DFT results

Compound  Symmetry  Case  Method  Remark  Result
monoclinic ZrO2  P21/c  Ni on Zr's site, charge +2, spin 1, about C1 symmetry, nucleus: Ni with 6 O at 1.84 to 2.00 Å, part of the defect, 1.92 Å from the atom with the most spin  HSE  not checked against measurements; a lower, rearranged state exists  ⁶¹Ni quadrupole coupling constant 13.6 MHz; nuclear quadrupole coupling asymmetry η 0.80
Si  -  nickel interstitial complexed with gallium on a lattice site, charge 0, spin 1/2, about Cs symmetry, nucleus: Ni with 5 Si at 2.31 to 2.36 Å and 1 Ga at 2.37 Å, part of the defect and with the most spin  PBEsol on HSE06 geometries  not checked against measurements  ⁶¹Ni quadrupole coupling constant 2.37 MHz